{"formula": "Nb4CoSi", "sg": "P4/mcc", "case": "(001) surface, no spin", "xc": "r²SCAN", "surface energy [J/m2]": 2.68}
{"formula": "(131) HfTaSi surface", "sg": "Fmmm", "xc": "r²SCAN", "work function [eV]": 4.19}
{"formula": "rubidium beryllium phosphate (RbBePO4)", "sg": "Pna21", "xc": "HSE", "calculated band gap [eV]": 6.98}
{"formula": "tetragonal Ru2Ge3", "xc": "r²SCAN+rVV10", "magnetic moment [μB/atom]": 0.00}
{"formula": "stannite-type Cu2CdSnTe4", "xc": "r²SCAN+rVV10, from the elastic constants", "longitudinal sound speed of a polycrystal [km/s]": 3.61, "shear sound speed of a polycrystal [km/s]": 1.83, "Debye temperature from the elastic constants [K]": 195}
{"formula": "Pd23ZnSb12Te12", "sg": "R3", "xc": "r²SCAN", "formation energy [eV/atom]": -0.39}
{"formula": "Y3InO6", "sg": "Ia-3", "xc": "r²SCAN", "electronic permittivity by r2SCAN": 3.87}
{"formula": "zinc-blende InSb", "sg": "F-43m", "case": "interstitial N", "xc": "the study of a defect (r²SCAN, against HSE06's band edges)", "defect's formation energy in mid-gap, under the growth that favours it [eV]": 3.70, "interstitial's formation energy in mid-gap, from its element [eV]": 2.67}
{"formula": "rhombohedral BFO", "sg": "R3c", "case": "neutral point defect V_Fe, Fe-rich limit", "xc": "r²SCAN+U", "formation energy [eV]": 6.39}
{"formula": "LaPd5", "sg": "P6/mmm", "xc": "r²SCAN", "shear modulus [GPa]": 47, "Young's modulus [GPa]": 126}
{"formula": "La3HgN", "sg": "Pm-3m", "xc": "r²SCAN", "magnetic moment [μB/atom]": 0.00}
{"formula": "Tb2Tl", "sg": "P63/mmc", "case": "spin-paired calculation", "xc": "r²SCAN", "formation energy [eV/atom]": -0.38}
{"formula": "cesium hydrogen sulfide (CsSH)", "sg": "P21/m", "xc": "r²SCAN+rVV10", "density [g/cm³]": 3.10, "energy above competing phases [meV/atom]": 37, "cohesive energy [eV/atom]": 3.00}
{"formula": "CsNi2As2", "sg": "C2/m", "xc": "r²SCAN", "magnetic moment [μB/atom]": 0.00}
{"formula": "Sr3In8Sn3", "sg": "Cm", "xc": "r²SCAN+rVV10", "mean energy of a set of vacancies [eV]": 0.24}
{"formula": "Li3CuFe2O6", "sg": "C2/m", "xc": "r²SCAN", "density [g/cm³]": 4.54, "energy above competing phases [meV/atom]": 51, "cohesive energy [eV/atom]": 4.58}